Task: estimate the PET-OMat-S (machine-learned potential) result for InAlP2 [R3m] (+2% biaxial strain in the (0001) plane, other dimensions held).
Answer: ΔE vs. the undeformed cell 9.521 meV atom⁻¹ and mean in-plane stress (negative in compression) 3.090 GPa

Task: estimate the LDA result for SnO [Pmn21] (-3% biaxial strain in the (010) plane, other dimensions held) (remark: without LO-TO splitting).
Answer: highest optical phonon frequency at Γ 477 cm⁻¹

Q: What does PBEsol give for Hg2PbSeTe2 [Imm2, no. 44]?
A: The average electron effective mass is 0.19 m0.

Q: What does PBE+D3(BJ) give for Nb3S4Se4Ta [P3m1, no. 156] (+3.6% biaxial strain in the (0001) plane, other dimensions held)?
A: The avg. NN distance rNN is 2.549 Å, the distance from selenium to the closest atom in its first coordination shell is 2.609 Å and the distance from Se to its farthest first-shell neighbor is 2.637 Å.